Computed values

Ru [Fm-3m] (under a constant hydrostatic tension of 2 GPa, in tension along [100], other stresses relaxed, stress and strain counted from the hydrostatic state) was studied in r2SCAN meta-GGA (remark: past the first instability in r2SCAN), where its minimum Ru–Ru distance at maximum stress among atoms that are neighbors in the unstrained crystal equals 2.55 Å and its d_max(Ru–Ru) at peak stress over the neighbour pairs of the undeformed lattice equals 2.94 Å.